Simulation summary

LDA predicts that an ultrathin sheet of molybdenum telluride MoTe2 (two layers, turned 180°, Te over Te) has a conduction band minimum below the vacuum level of 4.04 eV.
RPBE gives trigonal EuCd2SbAs (space group P-3m1) (2 + 2 superlattice) a largest on-site spin moment of 6.988 μB.